We ran r2SCAN on beta-Ga2O3 [C2/m] and found that its minimum distance from Ga to any other atom is 1.840 Å.